Calculated properties

| Compound | Case | Theory | Remark | Result |
|---|---|---|---|---|
| otherwise bare GaAs(110) | reaction CH3* + H* → CH4(g) (recombinative desorption) at two bonded surface atoms (Al-CH3 and As-H), 1.35 nm² cell | r2SCAN+rVV10 | - | ΔE_ZPE of activation -0.06 eV; ZPE correction to the reaction energy, with separated products as the final state 0.04 eV |
| hydroxylated monoclinic ZrO2(001) surface bearing 7.5 bridging OH per nm² | reaction O-Zr(NMe2)3* + H2O → O-Zr(NMe2)2(OH)* + HNMe2 (co-reactant's ligand exchange; following O-H* + Zr(NMe2)4 → O-Zr(NMe2)3* + HNMe2; the grafted Zr is bonded to two O and one OH of the surface), 1.07 nm² cell | r2SCAN+rVV10 | - | ZPVE correction to ΔE‡ referenced to the adsorbed reactants -0.06 eV; ΔZPE‡ relative to the separated reactants 0.05 eV; zero-point vibrational energy (ZPVE) correction to the adsorption energy prior to reaction 0.10 eV; ZPE correction to the reaction energy from separated reactants to separated products 0.06 eV |
| hydroxylated wurtzite ZnO(10-10), with 3.0 terminal OH, 3.0 bridging OH and 3.0 H2O per nm² | reaction O-H* + ZnEt2 → O-ZnEt* + C2H6 (first ligand exchange), 1.34 nm² cell | r2SCAN+rVV10 | - | zero-point vibrational contribution to the activation energy out of the adsorbed precursor state -0.10 eV; zero-point correction to E_TS, with the separated reactants as the zero of energy -0.12 eV; ZPE contribution to the adsorption energy of the precursor state before reaction -0.02 eV; ZPE correction to the reaction energy, separated reactants → separated products -0.02 eV |
| H-covered 3C-SiC(001)-2×1 | reaction AlCH3(g) + H* → AlH(CH3)* (insertion in a surface bond) at a surface Si atom, 1.52 nm² cell | r2SCAN+rVV10 | - | zero-point vibrational contribution to the activation energy out of the adsorbed precursor state -0.04 eV; zero-point correction to E_TS, with the separated reactants as the zero of energy 0.01 eV; ZPE contribution to the adsorption energy of the precursor state before reaction 0.05 eV; zero-point vibrational energy (ZPVE) correction to the reaction energy of the product relative to the separated reactants 0.06 eV |
| otherwise bare GaN(10-10) | reaction CH3* + H* → CH4(g) (recombinative desorption) at two bonded surface atoms (B-CH3 and N-H), 1.32 nm² cell | r2SCAN+rVV10 | - | ΔE_ZPE of activation -0.16 eV; ZPE correction to the reaction energy, with separated products as the final state -0.11 eV |
| clean (110) surface of GaAs | reaction Zn(C2H5)2(g) → ZnC2H5* + C2H5* (dissociative adsorption; ZnC2H5 goes to the As atom and C2H5 to the Ga atom) at two top atoms that face each other across a trough (bare Ga and bare As), 1.35 nm² cell | r2SCAN+rVV10 | - | zero-point vibrational contribution to the activation energy out of the adsorbed precursor state -0.03 eV; zero-point correction to E_TS, with the separated reactants as the zero of energy -0.02 eV; ZPE contribution to the adsorption energy of the precursor state before reaction 0.00 eV; zero-point vibrational energy (ZPVE) correction to the reaction energy of the product relative to the separated reactants 0.02 eV |
| Ge(001)-2x1:Cl | reaction AsH3(g) + Cl* → AsH2* + HCl(g) (exchange with a surface group; the two bonds swap partners) at a surface Ge atom, 2.56 nm² cell | r2SCAN+rVV10 | the saddle covers only a later part of the step | zero-point vibrational contribution to the activation energy out of the adsorbed precursor state -0.01 eV; zero-point correction to E_TS, with the separated reactants as the zero of energy 0.01 eV |
| (2×1) dimer reconstruction of silicon (100) bearing one chemisorbed hydrogen atom on each dimer atom | reaction Si-H* + SiH2(NHtBu)2 → Si-NHtBu* + SiH3(NHtBu) (ligand's swap with surface hydrogen), 1.18 nm² cell | r2SCAN+rVV10 | - | ZPVE correction to ΔE‡ referenced to the adsorbed reactants 0.01 eV; ΔZPE‡ relative to the separated reactants 0.00 eV; zero-point vibrational energy (ZPVE) correction to the adsorption energy prior to reaction 0.00 eV; ZPE correction to the reaction energy from separated reactants to separated products -0.03 eV |
| Ge-terminated Si(001)-2×1, otherwise clean | reaction SnH2* → SnH* + H* (decomposition of an adsorbed fragment; the group's H moves to a surface Ge atom that is two bonds from its site) bridging the two atoms of one dimer (Ge and Ge), 2.36 nm² cell | r2SCAN+rVV10 | - | ZPE correction to E_a -0.06 eV; zero-point correction to the reaction energy 0.01 eV |
| TiN(111), with a full layer of NH in the places of the next N | reaction N-H* + ZnEt2 → N-ZnEt* + C2H6 (first ligand exchange), 0.93 nm² cell | r2SCAN+rVV10 | - | zero-point vibrational contribution to the activation energy out of the adsorbed precursor state -0.12 eV; zero-point correction to E_TS, with the separated reactants as the zero of energy -0.11 eV; ZPE contribution to the adsorption energy of the precursor state before reaction 0.01 eV; ZPE correction to the reaction energy, separated reactants → separated products 0.02 eV |
| otherwise bare InN(10-10) | reaction GeH4(g) + NH2* → NH(GeH3)* + H2(g) (exchange with a surface group; the two bonds swap partners) at a surface In atom, a neighbouring N bears H, 1.61 nm² cell | r2SCAN+rVV10 | the surface rearranged as it relaxed | zero-point-energy correction to E_a (intermediate as reference) -0.12 eV; zero-point correction to E_TS, with the separated reactants as the zero of energy -0.09 eV; ZPE contribution to the adsorption energy of the precursor state before reaction 0.03 eV; ZPE correction to the reaction energy, separated reactants → separated products -0.19 eV |
| Si3N4 (amorphous, surface NH2: 4.3 nm⁻², surface NH: 4.3 nm⁻²) | etch step (*N)2(*NH)SiF + HF(g) → (*N)(*NH)SiF2 + *NH (HF breaking the Si-N back bond (to *N), with a neighbouring group of the surface as the proton's relay), at the Si that starts bonded to F at 1.61, N at 1.70, N at 1.78 and N at 1.82 Å, whose 1.82 Å bond breaks, 1.16 nm² cell | r2SCAN+rVV10 | one patch of a glass that a learned potential made; one site of one small amorphous model; the surface is metastable, as it has a lower form | zero-point correction to the activation barrier (from an intermediate) -0.14 eV; ZPE correction to E_TS (referenced to the separated reactants) 0.08 eV; zero-point contribution to the adsorption energy of the reactant 0.09 eV |
| clean InP(110) | reaction Mg(C5H5)2(g) → MgC5H5* + C5H5* (dissociative adsorption; MgC5H5 goes to the In atom and C5H5 to the P atom) at two top atoms that face each other across a trough (bare In and bare P), 1.47 nm² cell | r2SCAN+rVV10 | - | zero-point-energy correction to E_a (intermediate as reference) -0.02 eV; zero-point correction to E_TS, with the separated reactants as the zero of energy -0.02 eV; ZPE contribution to the adsorption energy of the precursor state before reaction 0.00 eV; zero-point vibrational energy (ZPVE) correction to the reaction energy of the product relative to the separated reactants 0.00 eV |
| hydroxylated HfO2 (monoclinic) (-111), 2.3 terminal + 2.3 bridging OH/nm^2 | reaction O-H* + Sb(OEt)3 → O-Sb(OEt)2* + EtOH (first ligand exchange), 1.31 nm² cell | r2SCAN+rVV10 | crowded by its periodic images; other bonds change too; the saddle may be that of another motion | zero-point vibrational contribution to the activation energy out of the adsorbed precursor state -0.02 eV; zero-point correction to E_TS, with the separated reactants as the zero of energy 0.01 eV |
| clean InAs(001)(2×4)-β2 | reaction CCl4(g) → CCl3* + Cl* (dissociative adsorption; CCl3 goes to the As atom and Cl to the In atom) at a threefold atom at the trench's edge and the dimer atom that it bears (bare In and bare As), 2.96 nm² cell | r2SCAN+rVV10 | its electronic state is in doubt | zero-point vibrational contribution to the activation energy out of the adsorbed precursor state -0.03 eV; zero-point correction to E_TS, with the separated reactants as the zero of energy -0.02 eV |